{"formula": "theta-alumina", "case": "Ta interstitial (Ta_i), in the lowest form on its migration path", "xc": "HSE06", "remark": "a rival form or path lies close; the supercell may bias an open shell's anisotropy; not checked against measurements", "minimum eigenvalue of the elastic dipole tensor P(q = +2), electron chemical potential at the VBM (positive for a defect that expands the host) [eV]": 22.4, "second-largest principal value of the elastic dipole tensor Pij at q = +2 with the Fermi level at the valence band edge (positive sign for expansion) [eV]": 28.3, "highest elastic dipole principal value for the defect with charge +2, Fermi level at the top of the valence band (expansion positive) [eV]": 36.1}
{"formula": "monoclinic HfO2", "sg": "P21/c", "case": "Ba on Hf's site next to Ta on Hf's site, in its lowest form at each charge", "xc": "DD-r2SCAN", "remark": "the spin is unsure; the pair may not be bound; the supercell may bias an open shell's anisotropy; not checked against measurements", "minimum eigenvalue of the elastic dipole tensor P(q = -3), electron chemical potential at the VBM (positive for a defect that expands the host) [eV]": 20.4, "second-largest principal value of the elastic dipole tensor Pij at q = -3 with the Fermi level at the valence band edge (positive sign for expansion) [eV]": 27.3, "highest elastic dipole principal value for the defect with charge -3, Fermi level at the top of the valence band (expansion positive) [eV]": 42.2}